First-principles data

HSE06-D3(BJ)//r2SCAN+rVV10 run on Si(111) capped by a monolayer of F, one on each topmost Si, etch step ClF3(g) → ClF (near the surface, with no covalent bond to it) + 2 F (together on the site's own Si), with the surface's Si-Si (the named bond) parted (the first reaction of ClF3 near the Si-Si back bond of (*Si)3SiF), 1.15 nm² supercell (remark: r2SCAN+rVV10 missed its lab check on barriers; a structure isn't fully relaxed; another bond may react more easily; its electronic state is in doubt) finished: reverse barrier = 4.03 eV
rev-vdW-DF2//r2SCAN+rVV10 run on amorphous SiO2 with 4.1 Si-CH3 per nm², etch step (*O)3Si(CH3) + HF(g) + NH3(g) → (*O)3SiF + CH4(g) + NH3(g) (HF replacing CH3, with NH3 as the proton's relay), at the Si that starts bonded to O at 1.61, O at 1.64, O at 1.66 and C at 1.84 Å, whose 1.84 Å bond breaks, 1.45 nm² cell (remark: r2SCAN+rVV10 missed its lab check on barriers; a higher saddle may lie on the way; may include the release of crowding strain; one patch of a glass that a learned potential made; one site of one small amorphous model; the saddle covers only a later part of the step; the saddle covers only part of the step) finished: reverse barrier (from the adsorbed products) = 2.44 eV